First-principles data

Crystal & Symmetry & System & Functional & Result \\
\hline
NbRh & Pmma, #51 & Cd dopant on a Rh site (site 2 of 2), 16.7% Cd doping & r2SCAN+SOC & electronic density of states near the Fermi level (within about 0.4 eV) 0.758 states/eV per atom \\
CoRhTiZn & F4̄3m, #216 & neutral antisite Co on the Zn sublattice, 32-atom supercell & GGA-PBEsol & electronic density of states near the Fermi level (within about 0.4 eV) 0.469 states/eV per atom; spin polarization around the Fermi energy -24.53 %; total magnetic moment per cell 2.661 μ_B; largest on-site spin moment 1.730 μ_B \\